Within MACE-MPA-0 (machine-learned potential), C40 vanadium disilicide (space group P6222) is found to have a total energy with respect to the P6422 structure of 0.00 meV per atom.